compound, case, functional, remark, result
interstitial hydrogen in amorphous indium gallium zinc oxide (In:Ga:Zn = 1:4:1), "structure 7, 174 atoms per cell, EF = EC, μ = ½E(H2)", HSE06 (relaxed in HSE06), a learned potential made the glass; not checked against measurements, "defect formation energy at the lowest-energy site, q = +1 -0.65 eV; formation energy of the charge -1 defect at its most stable site, with only hydrides counted in the -1 state 0.06 eV"
the gas-phase reaction Sr(iPr-fmd)2 → Sr(iPr-fmd) + iPr-fmd, "iPr-fmd: N,N'-diisopropylformamidinato", a collision-limit estimate on r²SCAN-D4//PBE0-D3(BJ), not checked against measurements, common logarithm of an upper bound on the high-pressure-limit rate constant in s⁻¹ at 200 °C -23.2; common logarithm of an upper bound on the high-pressure-limit rate constant in s⁻¹ at 300 °C -15.5; common logarithm of an upper bound on the high-pressure-limit rate constant in s⁻¹ at 400 °C -10.1
bare NiAl(110), "C atom (in CO; bonded to O, and to Ni of the surface) of reacted CO2 (split into O (on Al and Ni) and CO (on Ni)), coverage 1.08 per nm²", PBEsol ΔSCF on r²SCAN+rVV10 geometries, "its lab check passed, but had no case like this; other products may be lower", "binding energy of the C 1s photoemission line (zero at the Fermi level, calibrated using one measured line) 286.21 eV"
clean copper (111) surface, "reaction [I]* + Ru(EtCp)2 → EtCp* + [I]Ru(EtCp) (Ru(EtCp)2 = bis(ethylcyclopentadienyl)ruthenium) at a full inhibitor layer of iodoethane (bound by EtI → C2H5* + I*; 2.7 per nm²), less one molecule per cell,, supercell area of 1.48 nm²", optB88-vdW//r²SCAN+rVV10, not checked against measurements, net reaction energy with reactants and products at infinite separation 2.43 eV